Relaxed structures from a DFT study of these cases:
- N on O's site with added H near the interface of amorphous Al2O3 on amorphous InGa3Zn2O8
- N on O's site near the interface of amorphous Al2O3 on amorphous InGa3Zn2O8

They can include metastable forms and reference structures, such as a clean host or a free molecule. Learned potentials proposed many of the starting structures, and made any amorphous part.

A periodic cell (Al52Ga30HIn10NO157Zn20), relaxed in r2SCAN:
271
Lattice="11 0 0 0 11 0 0 0 25.3497" pbc="T T T"
Ga 8.316 3.88 0.225
O 7.823 9.357 0.214
O 0.238 9.88 0.285
In 2.486 3.886 0.416
Zn 7.503 0.305 0.721
Zn 3.566 0.637 0.673
O 5.571 7.178 0.724
Ga 9.536 9.077 0.924
Ga 5.509 5.236 0.973
Ga 3.386 7.319 1.025
O 5.742 3.177 1.203
O 3.646 5.448 1.151
O 8.868 5.446 1.168
In 10.901 6.171 1.213
O 1.456 7.695 1.211
O 2.915 2.256 1.648
O 8.95 2.804 1.601
Zn 10.893 2.839 1.673
O 3.241 10.066 1.725
O 0.3 0.956 1.768
Zn 1.385 9.688 1.91
O 8.916 10.528 2.137
O 6.215 0.314 2.197
O 0.687 4.463 2.308
O 9.799 7.772 2.314
Ga 5.982 2.069 2.607
O 5.952 5.503 2.818
Zn 8.212 6.37 2.774
O 3.865 7.783 2.803
Ga 10.206 0.364 3.166
O 7.199 7.955 3.191
Zn 8.671 3.659 3.266
Ga 2.748 1.957 3.428
Ga 5.547 7.266 3.424
Ga 3.785 9.795 3.455
In 7.222 9.983 3.504
O 0.304 9.817 3.598
O 4.569 2.474 3.825
O 7.238 2.451 3.901
Zn 4.696 4.543 3.894
Ga 10.62 8.069 3.95
O 0.847 6.701 4.002
O 2.811 0.294 4.119
Ga 1.17 4.762 4.05
O 9.936 1.869 4.273
O 8.676 5.212 4.331
Zn 2.744 7.068 4.385
O 5.349 9.652 4.409
O 1.65 2.867 4.549
O 2.987 5.125 4.57
O 8.644 10.698 4.902
O 2.858 8.878 5.058
Zn 1.532 10.324 5.12
Ga 8.231 1.536 5.193
O 4.965 7.122 5.213
Ga 5.382 2.376 5.529
O 5.787 4.173 5.558
O 9.921 7.998 5.628
O 0.412 4.626 5.797
Zn 10.686 2.804 5.862
O 6.574 1.071 6.025
Ga 4.499 8.782 6.019
In 7.719 4.928 6.175
Zn 10.858 6.373 6.392
O 8.674 2.882 6.517
In 2.385 3.814 6.455
Zn 4.85 5.746 6.57
O 3.968 2.358 6.719
In 9.167 9.66 6.701
O 0.496 10.299 6.69
O 4.494 10.398 7.008
O 7.148 9.194 7.219
O 0.958 2.378 7.424
O 1.321 7.098 7.427
Ga 6.267 10.786 7.365
O 9.292 5.789 7.534
O 3.405 5.102 7.643
N 6.455 5.885 7.664
H 8.781 6.602 7.657
Zn 1.604 0.532 7.758
Ga 0.834 8.761 7.79
O 4.19 8.029 7.863
O 8.973 0.305 8.101
Ga 4.474 1.964 8.434
In 8.102 2.213 8.536
O 10.101 8.827 8.497
O 6.167 1.195 8.644
Zn 2.851 6.651 8.674
In 6.233 7.772 8.732
Ga 3.887 9.767 8.738
O 2.017 9.636 8.842
O 3.222 0.766 8.949
Ga 5.756 4.827 9.106
Ga 0.479 2.699 9.213
Zn 8.918 5.063 9.435
O 9.778 3.212 9.525
O 7.326 3.918 9.474
O 4.595 3.358 9.617
O 5.571 9.708 9.59
O 0.31 0.883 9.799
O 1.69 3.937 9.836
Ga 9.658 10.95 9.817
O 4.943 6.268 10.001
O 7.859 7.321 10.001
Ga 9.574 7.927 10.008
Zn 1.973 0.081 10.398
O 10.188 6.245 10.381
Zn 6.346 0.247 10.536
O 8.258 1.012 10.572
O 2.158 6.943 10.608
Ga 3.187 3.362 10.804
O 9.881 9.502 11.026
In 0.849 5.375 11.22
O 3.078 9.793 11.267
O 2.538 1.78 11.533
In 9.2 2.614 11.679
Zn 7.869 6.338 11.766
Ga 4.483 6.385 11.774
Ga 2.242 8.307 11.887
O 5.37 1.038 12.027
O 3.563 4.691 12.046
O 0.055 3.528 12.081
O 8.307 4.509 12.168
O 6.121 6.924 12.442
Zn 3.724 0.18 12.5
O 10.325 1.06 12.824
Ga 1.103 1.576 12.759
Ga 9.911 9.145 12.881
O 3.531 7.49 12.976
O 8.554 7.875 12.975
O 0.686 8.355 13.004
O 0.704 5.661 13.314
Ga 6.225 1.883 13.381
O 2.007 0.056 13.456
O 8.068 2.132 13.612
O 6.031 3.699 13.634
Ga 6.79 8.269 13.552
Zn 4.145 4.139 13.769
Al 7.873 4.11 13.831
O 6.604 10.062 13.771
Al 0.191 4.076 13.861
O 1.398 2.787 14.054
Al 0.756 7.089 14.288
O 9.751 10.043 14.474
Ga 9.485 0.959 14.588
O 9.573 4.031 14.608
O 7.539 5.625 14.792
Al 3.792 7.524 14.813
O 4.245 5.723 15.006
O 5.549 1.385 15.094
O 5.809 7.636 15.096
O 3.433 9.326 15.083
Al 2.062 10.49 15.105
O 2.146 6.842 15.285
O 10.385 7.301 15.343
Al 6.511 10.868 15.306
O 3.348 3.451 15.51
Al 5.918 5.811 15.616
Al 8.823 6.511 15.727
Al 1.539 2.522 15.821
O 8.098 0.403 15.907
O 10.593 1.917 15.902
O 0.881 4.315 15.873
Al 2.584 5.155 15.857
O 2.36 0.959 16.03
Al 10.009 9.012 15.981
O 0.755 9.665 16.024
O 8.316 8.229 16.089
Al 4.849 2.712 16.158
Al 9.875 3.581 16.387
O 5.882 4.14 16.462
O 5.799 9.828 16.513
Al 6.646 8.233 16.738
Al 4.133 9.38 16.73
O 9.063 5.203 16.936
O 8.176 2.893 16.964
O 4.13 7.669 17.022
O 6.75 6.388 17.178
Al 7.39 4.444 17.362
Al 8.057 1.229 17.477
O 2.676 5.319 17.607
O 4.415 1.963 17.653
O 2.993 10.217 17.657
O 1.657 2.584 17.76
Al 1.245 9.646 17.755
Al 2.79 1.044 17.906
Al 2.958 6.995 18.149
O 10.275 9.139 18.069
O 10.434 3.492 18.191
O 1.496 7.981 18.231
O 6.633 0.633 18.333
Al 1.29 4.356 18.333
O 9.46 0.83 18.477
Al 0.027 1.816 18.511
O 6.941 8.559 18.465
O 1.001 0.229 18.565
O 0.222 5.756 18.579
Al 9.563 5.084 18.945
Al 7.34 6.854 18.935
Al 10.851 7.459 18.945
O 7.604 4.803 19.084
O 9.091 6.894 19.08
Al 5.235 1.577 19.208
Al 9.54 10.257 19.33
Al 6.467 10.08 19.384
O 3.497 0.964 19.662
O 4.816 9.365 19.661
O 3.541 6.813 19.786
O 6.057 2.928 20.128
O 1.96 4.256 20.068
O 6.045 6.457 20.089
O 0.559 1.906 20.232
O 8.05 10.095 20.228
Al 1.071 0.16 20.466
Al 6.23 4.716 20.522
O 5.802 0.478 20.624
O 2.197 9.76 20.589
O 9.87 4.715 20.666
O 0.277 7.515 20.67
Al 4.988 7.843 20.652
Al 3.873 10.499 20.67
Al 3.018 5.503 20.823
O 10.532 10.316 20.754
Al 1.373 3.04 21.241
O 4.445 4.603 21.383
Al 6.649 1.834 21.486
Al 0.117 5.845 21.53
Al 1.813 8.164 21.535
O 6.334 8.588 21.623
O 1.872 6.249 21.934
O 3.664 8.2 21.899
Al 7.688 9.579 21.891
O 8.328 2.345 21.982
O 7.262 4.882 22.031
Al 8.955 4.226 22.145
O 2.748 2.45 22.249
O 1.074 0.412 22.265
O 0.462 3.968 22.397
O 3.989 10.942 22.481
Al 10.702 10.177 22.581
Al 4.193 3.393 22.656
O 9.175 9.057 22.712
O 5.688 2.463 22.845
O 9.841 6.041 22.753
O 7.174 0.095 22.862
Al 2.546 0.823 23.044
O 0.892 8.833 23.041
Al 6.625 5.755 23.447
O 5.051 6.379 23.429
Al 8.503 1.35 23.471
Al 9.289 7.472 23.541
Al 4.251 7.894 23.505
Al 5.441 10.795 23.529
O 10.008 0.467 23.875
O 9.293 3.779 23.95
O 7.625 7.102 24.043
Al 0.06 3.946 24.074
O 5.417 9.136 24.154
O 4.068 3.477 24.416
O 2.122 0.527 24.695
O 2.919 7.995 24.657
Al 5.725 2.598 24.768
O 6.652 4.566 24.827
Al 1.096 8.378 24.789
O 5.147 0.859 24.907
O 7.554 1.909 24.874
O 0.933 5.152 24.996
O 10.305 7.691 24.983
O 0.531 2.574 25.081
Al 6.612 8.181 25.066
Al 0.413 0.731 25.234

A periodic cell (Al52Ga30HIn10NO157Zn20, charge +1, net moment 1 μB), relaxed in r2SCAN:
271
Lattice="11 0 0 0 11 0 0 0 25.3497" pbc="T T T"
Ga 8.368 3.822 0.217
O 7.864 9.356 0.241
O 0.252 9.879 0.278
In 2.527 3.903 0.436
Zn 7.557 0.305 0.734
Zn 3.588 0.682 0.69
Ga 9.573 9.055 0.943
Ga 5.576 5.201 0.975
O 5.831 7.162 0.954
O 3.711 5.481 1.146
Ga 3.27 7.302 1.059
O 5.775 3.152 1.22
O 8.916 5.38 1.193
In 10.92 6.142 1.23
O 1.425 7.708 1.225
O 9.044 2.723 1.559
O 2.966 2.295 1.697
Zn 10.992 2.834 1.685
O 0.383 0.935 1.755
O 3.27 10.118 1.755
Zn 1.414 9.773 1.897
O 6.28 0.323 2.216
O 8.972 10.511 2.16
O 0.782 4.46 2.34
O 9.847 7.753 2.348
Ga 6.035 2.072 2.643
O 6.012 5.42 2.839
Zn 8.302 6.369 2.797
O 3.894 7.814 2.763
Ga 10.28 0.358 3.143
Ga 5.623 7.247 3.13
Zn 8.767 3.612 3.195
O 7.284 7.928 3.34
Ga 2.798 2.004 3.476
Ga 3.829 9.865 3.471
In 7.282 9.969 3.504
O 0.364 9.818 3.613
O 4.637 2.506 3.894
O 7.307 2.465 3.923
Zn 4.769 4.549 3.948
O 1.002 6.72 3.934
Ga 10.73 8.045 3.964
Ga 1.251 4.818 4.093
O 2.843 0.344 4.163
O 10.021 1.835 4.255
O 8.866 5.154 4.251
Zn 2.868 7.101 4.398
O 5.396 9.792 4.432
O 1.71 2.923 4.601
O 3.1 5.139 4.73
O 8.649 10.682 4.954
O 5.006 7.193 5.083
O 2.923 8.922 5.061
Zn 1.571 10.338 5.137
Ga 8.316 1.521 5.184
Ga 5.441 2.427 5.6
O 5.921 4.21 5.663
O 10.075 8.018 5.662
Zn 10.79 2.861 5.806
O 0.547 4.7 5.862
Ga 4.594 8.848 5.963
O 6.661 1.181 6.138
In 7.942 4.835 6.1
Zn 5.031 5.859 6.415
O 8.82 2.823 6.482
In 2.472 3.901 6.536
H 7.217 7.305 6.528
Zn 10.78 6.348 6.588
In 9.213 9.643 6.723
O 0.58 10.284 6.745
O 4.003 2.415 6.778
O 4.558 10.419 7.038
N 6.821 6.531 7.068
O 7.194 9.247 7.296
Ga 6.333 10.828 7.378
O 0.962 2.494 7.469
O 9.246 5.663 7.469
O 1.408 7.014 7.473
Zn 1.465 0.632 7.771
O 3.846 5.092 7.755
O 4.299 8.006 7.792
Ga 0.892 8.706 7.794
O 8.912 0.322 8.107
Ga 4.4 1.819 8.461
In 8.005 2.259 8.454
O 10.153 8.814 8.478
O 6.115 1.157 8.722
O 7 4.138 8.695
Zn 2.955 6.74 8.684
Ga 3.882 9.734 8.715
In 6.258 7.825 8.825
O 3.101 0.648 8.889
Ga 5.27 4.646 9.043
O 2.07 9.381 8.984
Ga 0.312 2.782 9.219
Zn 8.797 5.225 9.267
O 9.575 3.288 9.533
O 0.236 0.908 9.729
O 4.442 3.141 9.749
O 5.503 9.659 9.692
O 1.619 3.944 9.828
Ga 9.563 10.992 9.832
O 5.006 6.235 9.917
O 7.887 7.142 9.94
Ga 9.572 7.907 9.957
O 10.273 6.274 10.3
Zn 1.873 10.99 10.363
Zn 6.285 0.239 10.601
O 8.172 1.065 10.573
O 2.405 6.875 10.715
Ga 3.011 3.266 10.896
O 9.744 9.499 10.995
In 0.848 5.401 11.232
O 3.016 9.813 11.336
O 2.398 1.671 11.532
In 9.151 2.622 11.701
Ga 4.281 6.417 11.686
Zn 7.715 6.314 11.777
O 3.505 4.649 12.027
Ga 2.214 8.335 11.963
O 5.284 1.045 12.062
O 10.983 3.562 12.056
O 8.143 4.472 12.107
O 5.959 6.996 12.326
Zn 3.664 0.163 12.563
O 10.249 1.037 12.801
Ga 1.031 1.467 12.815
O 8.425 7.857 12.936
Ga 9.805 9.1 12.858
O 0.591 8.301 12.952
O 3.452 7.484 13.056
O 0.738 5.631 13.317
Ga 6.164 1.873 13.413
Ga 6.656 8.269 13.515
O 1.937 10.986 13.512
O 8.012 2.123 13.616
O 5.971 3.687 13.663
Al 0.161 4.056 13.846
Al 7.809 4.101 13.819
Zn 4.104 4.168 13.771
O 6.529 10.065 13.771
O 1.358 2.751 14.025
Al 0.727 7.067 14.28
O 9.706 10.016 14.444
Ga 9.422 0.937 14.585
O 9.525 4.038 14.567
O 7.482 5.621 14.769
Al 3.74 7.513 14.876
O 4.192 5.711 15.036
O 5.503 1.372 15.121
O 5.768 7.621 15.094
O 3.4 9.319 15.124
Al 2.025 10.463 15.169
O 2.083 6.837 15.328
O 10.33 7.285 15.293
Al 6.462 10.854 15.32
O 3.295 3.437 15.51
Al 5.874 5.795 15.63
Al 8.776 6.493 15.71
Al 1.5 2.508 15.811
O 0.824 4.29 15.837
O 8.061 0.376 15.908
O 10.546 1.907 15.861
Al 2.525 5.139 15.864
Al 9.968 8.991 15.953
O 2.321 0.952 16.05
O 8.292 8.215 16.096
O 0.697 9.647 16.051
Al 4.8 2.71 16.172
Al 9.848 3.575 16.368
O 5.846 4.13 16.478
O 5.768 9.809 16.532
Al 6.626 8.22 16.741
Al 4.103 9.366 16.768
O 8.149 2.876 16.948
O 9.032 5.189 16.917
O 4.093 7.646 17.023
O 6.726 6.378 17.178
Al 7.367 4.423 17.364
Al 8.038 1.216 17.476
O 2.636 5.294 17.611
O 4.374 1.956 17.669
O 2.946 10.201 17.674
O 1.615 2.576 17.766
Al 1.19 9.621 17.787
Al 2.75 1.033 17.923
O 10.261 9.119 18.119
O 10.394 3.474 18.191
Al 2.926 6.968 18.158
O 1.471 7.957 18.249
O 6.61 0.631 18.337
Al 1.279 4.332 18.374
O 9.436 0.817 18.489
Al 10.997 1.809 18.546
O 6.928 8.548 18.468
O 0.977 0.22 18.588
O 0.206 5.726 18.616
Al 7.328 6.842 18.934
Al 9.544 5.055 18.964
Al 10.829 7.437 18.972
O 7.588 4.78 19.087
O 9.075 6.864 19.091
Al 5.207 1.574 19.218
Al 6.46 10.077 19.379
Al 9.528 10.248 19.357
O 3.47 0.95 19.681
O 4.818 9.352 19.681
O 3.537 6.797 19.787
O 6.021 2.927 20.147
O 1.992 4.232 20.083
O 6.044 6.449 20.102
O 8.032 10.07 20.246
O 0.56 1.9 20.256
Al 1.08 0.147 20.483
Al 6.228 4.711 20.539
O 5.784 0.472 20.629
O 2.207 9.737 20.617
O 9.861 4.686 20.686
O 0.264 7.497 20.693
Al 4.986 7.831 20.665
Al 3.881 10.494 20.688
Al 3.023 5.499 20.843
O 10.528 10.324 20.775
Al 1.405 3.018 21.259
O 4.458 4.638 21.449
Al 6.633 1.825 21.492
Al 0.12 5.818 21.543
Al 1.813 8.138 21.551
O 6.316 8.556 21.682
O 1.87 6.239 21.943
O 3.677 8.133 21.934
Al 7.681 9.549 21.911
O 8.315 2.328 21.98
O 7.258 4.879 22.051
Al 8.944 4.2 22.155
O 1.096 0.398 22.283
O 2.782 2.428 22.266
O 0.512 3.973 22.401
O 4.011 10.898 22.509
Al 10.708 10.167 22.591
Al 4.208 3.39 22.686
O 9.182 9.042 22.722
O 9.858 6.014 22.778
O 7.177 0.067 22.881
O 5.698 2.456 22.864
Al 2.574 0.799 23.058
O 0.896 8.82 23.052
Al 8.509 1.329 23.463
Al 6.651 5.745 23.484
Al 9.315 7.458 23.546
Al 4.269 7.89 23.547
Al 5.459 10.757 23.569
O 5.086 6.384 23.653
O 10.022 0.465 23.875
O 9.33 3.742 23.939
Al 0.095 3.947 24.072
O 7.659 7.09 24.06
O 5.435 9.108 24.234
O 4.097 3.472 24.448
O 2.152 0.521 24.712
O 2.924 8.002 24.692
Al 5.754 2.577 24.781
O 6.702 4.533 24.843
Al 1.09 8.381 24.796
O 5.168 0.847 24.924
O 7.578 1.896 24.876
O 0.967 5.151 25.012
O 10.316 7.675 25.001
O 0.576 2.577 25.082
Al 6.667 8.155 25.11
Al 0.435 0.734 25.213

A periodic cell (Al52Ga30HIn10NO157Zn20, charge +2), relaxed in r2SCAN:
271
Lattice="11 0 0 0 11 0 0 0 25.3497" pbc="T T T"
Ga 8.357 3.832 0.214
O 7.833 9.352 0.25
O 0.303 9.887 0.316
In 2.533 3.873 0.4
Zn 7.34 0.255 0.583
Zn 3.63 0.622 0.663
O 5.575 7.182 0.737
Ga 5.561 5.231 0.938
Ga 9.578 9.098 0.921
Ga 3.466 7.303 1.034
O 8.933 5.407 1.147
O 5.799 3.16 1.208
O 3.696 5.411 1.225
In 10.949 6.17 1.188
O 1.528 7.685 1.256
O 2.988 2.252 1.648
O 9.002 2.775 1.614
Zn 10.944 2.871 1.664
O 0.398 0.99 1.787
O 3.323 10.074 1.772
Zn 1.468 9.668 1.918
O 6.26 0.305 2.201
O 9.011 10.498 2.174
O 0.742 4.492 2.339
O 9.854 7.76 2.303
Ga 6.044 2.054 2.608
Zn 8.279 6.353 2.721
O 6.018 5.476 2.791
O 3.954 7.765 2.851
Ga 10.302 0.376 3.144
O 7.268 7.937 3.127
Zn 8.697 3.641 3.244
Ga 2.782 1.924 3.41
Ga 5.644 7.223 3.427
In 7.318 9.958 3.433
Ga 3.898 9.837 3.49
O 0.393 9.818 3.626
Zn 4.651 4.478 3.677
O 4.607 2.455 3.821
Ga 10.628 8.106 3.93
O 7.245 2.459 3.962
Ga 1.243 4.782 4.07
O 0.843 6.713 4.1
O 2.878 0.297 4.178
O 9.973 1.819 4.312
O 8.723 5.195 4.303
Zn 2.697 7.176 4.278
O 5.468 9.711 4.425
O 1.766 2.926 4.544
O 3.095 5.238 4.638
O 8.589 10.675 4.964
O 3.032 8.865 5.119
Ga 8.25 1.503 5.216
Zn 1.631 10.259 5.155
O 5.376 7.167 5.312
Ga 5.422 2.421 5.526
O 5.726 4.258 5.464
O 9.942 8.035 5.616
Zn 10.665 2.846 5.846
O 0.486 4.627 5.825
Ga 4.735 8.818 6.021
In 7.695 4.855 6.075
O 6.619 1.177 6.182
Zn 4.561 5.72 6.166
Zn 10.88 6.394 6.313
O 8.71 2.905 6.5
In 2.361 3.759 6.514
In 9.116 9.619 6.703
O 0.547 10.297 6.708
O 4.017 2.446 6.762
O 4.617 10.417 7.052
O 7.116 9.093 7.285
O 0.909 2.428 7.446
O 9.212 5.885 7.362
O 1.303 7.092 7.44
H 8.79 6.75 7.456
Ga 6.397 10.796 7.492
O 3.468 5.18 7.657
Zn 1.502 0.582 7.76
O 4.328 7.979 7.827
Ga 0.817 8.769 7.8
N 6.56 5.217 7.958
O 8.757 0.282 8.082
Ga 4.431 1.855 8.442
In 8.034 2.3 8.494
O 10.088 8.902 8.515
Zn 2.79 6.879 8.731
Ga 3.915 9.753 8.706
O 6.144 1.236 8.752
Ga 4.93 4.857 8.844
O 3.132 0.681 8.88
O 7.339 4.354 8.943
In 6.2 7.732 8.889
O 2.09 9.406 8.925
Ga 0.387 2.721 9.247
Zn 9.051 5.22 9.334
O 9.672 3.27 9.515
O 5.572 9.717 9.636
O 0.249 0.845 9.672
O 4.449 3.263 9.652
O 1.643 3.933 9.825
Ga 9.558 10.967 9.785
O 4.778 6.323 9.948
O 7.903 7.207 9.928
Ga 9.569 7.973 10.031
O 10.329 6.335 10.262
Zn 1.909 -0.001 10.365
O 8.217 1.098 10.545
Zn 6.312 0.274 10.62
O 2.25 6.931 10.719
Ga 3.056 3.28 10.885
O 9.77 9.546 11.034
In 0.859 5.394 11.262
O 3.047 9.8 11.31
O 2.412 1.683 11.499
In 9.188 2.615 11.733
Zn 7.722 6.308 11.761
Ga 4.285 6.424 11.751
O 5.288 1.085 12.047
O 3.483 4.662 12.041
Ga 2.189 8.357 11.976
O 0.013 3.571 12.065
O 8.205 4.491 12.103
O 5.982 7.008 12.305
Zn 3.702 0.142 12.559
O 10.283 1.044 12.817
Ga 1.068 1.479 12.82
O 8.443 7.879 12.907
Ga 9.817 9.131 12.9
O 0.594 8.338 12.994
O 3.45 7.504 13.052
O 0.707 5.66 13.332
Ga 6.176 1.903 13.407
Ga 6.68 8.28 13.51
O 1.976 10.99 13.494
O 8.025 2.132 13.599
O 5.993 3.72 13.628
O 6.532 10.081 13.746
Al 7.836 4.123 13.812
Zn 4.115 4.161 13.779
Al 0.184 4.072 13.878
O 1.39 2.764 14.023
Al 0.725 7.089 14.309
O 9.713 10.039 14.48
Ga 9.441 0.953 14.604
O 9.536 4.023 14.569
O 7.506 5.645 14.753
Al 3.755 7.53 14.886
O 4.208 5.725 15.02
O 5.511 1.391 15.103
O 5.78 7.634 15.076
O 3.421 9.336 15.116
Al 2.046 10.477 15.162
O 2.1 6.85 15.328
O 10.336 7.303 15.328
Al 6.471 10.868 15.302
O 3.314 3.45 15.511
Al 5.893 5.808 15.613
Al 8.776 6.518 15.731
Al 1.521 2.522 15.812
O 0.844 4.307 15.815
O 8.06 0.404 15.899
O 10.568 1.919 15.869
Al 2.544 5.154 15.861
O 2.342 0.966 16.04
Al 9.983 9.009 15.997
O 0.724 9.658 16.044
O 8.292 8.242 16.091
Al 4.816 2.72 16.174
Al 9.846 3.578 16.372
O 5.865 4.141 16.455
O 5.782 9.824 16.515
Al 6.631 8.236 16.738
Al 4.12 9.387 16.766
O 9.039 5.196 16.912
O 8.156 2.884 16.953
O 4.105 7.662 17.008
O 6.743 6.391 17.161
Al 7.375 4.434 17.361
Al 8.036 1.224 17.479
O 2.649 5.308 17.606
O 4.393 1.969 17.669
O 2.963 10.221 17.669
O 1.631 2.592 17.757
Al 1.216 9.64 17.779
Al 2.768 1.051 17.921
O 10.266 9.136 18.087
O 10.409 3.49 18.183
Al 2.939 6.983 18.151
O 1.485 7.976 18.248
O 6.615 0.63 18.336
Al 1.289 4.348 18.369
O 9.445 0.83 18.476
Al 0.006 1.822 18.529
O 6.927 8.555 18.466
O 0.984 0.234 18.578
O 0.217 5.744 18.597
Al 7.339 6.854 18.93
Al 9.556 5.075 18.95
Al 10.843 7.45 18.962
O 7.599 4.8 19.079
O 9.087 6.884 19.073
Al 5.224 1.576 19.219
Al 9.543 10.262 19.341
Al 6.467 10.08 19.389
O 3.485 0.963 19.678
O 4.814 9.367 19.659
O 3.553 6.805 19.777
O 6.059 2.928 20.133
O 1.988 4.248 20.077
O 6.059 6.46 20.101
O 0.56 1.914 20.243
O 8.053 10.083 20.229
Al 1.074 0.166 20.474
Al 6.242 4.716 20.523
O 5.808 0.477 20.635
Al 4.996 7.845 20.646
O 2.195 9.756 20.599
O 9.874 4.715 20.674
O 0.269 7.513 20.688
Al 3.868 10.492 20.672
Al 3.037 5.505 20.829
O 10.532 10.329 20.77
Al 1.402 3.033 21.247
O 4.467 4.614 21.401
Al 6.671 1.833 21.476
Al 0.13 5.837 21.538
Al 1.818 8.156 21.537
O 6.331 8.6 21.641
O 1.885 6.251 21.933
O 3.676 8.187 21.9
Al 7.711 9.567 21.893
O 8.351 2.338 21.971
O 7.282 4.874 22.034
Al 8.97 4.202 22.141
O 1.089 0.417 22.277
O 2.775 2.449 22.263
O 0.495 3.973 22.393
O 4.003 10.932 22.487
Al 10.723 10.174 22.59
Al 4.223 3.388 22.655
O 9.197 9.048 22.726
O 5.711 2.445 22.848
O 9.876 6.021 22.79
O 7.216 0.085 22.874
Al 2.567 0.819 23.043
O 0.92 8.837 23.056
Al 6.661 5.757 23.443
Al 8.551 1.358 23.465
O 5.085 6.38 23.477
Al 4.276 7.894 23.501
Al 5.475 10.78 23.494
Al 9.327 7.466 23.551
O 10.044 0.463 23.901
O 9.333 3.738 23.944
Al 0.095 3.953 24.065
O 7.66 7.098 24.063
O 5.438 9.136 24.163
O 4.118 3.469 24.425
O 2.177 0.531 24.706
O 2.957 7.985 24.678
Al 5.772 2.597 24.756
O 6.693 4.561 24.826
Al 1.145 8.386 24.797
O 5.248 0.822 24.924
O 7.594 1.93 24.865
O 0.985 5.148 24.998
O 10.348 7.707 24.997
O 0.582 2.586 25.089
Al 6.628 8.172 25.064
Al 0.464 0.737 25.239
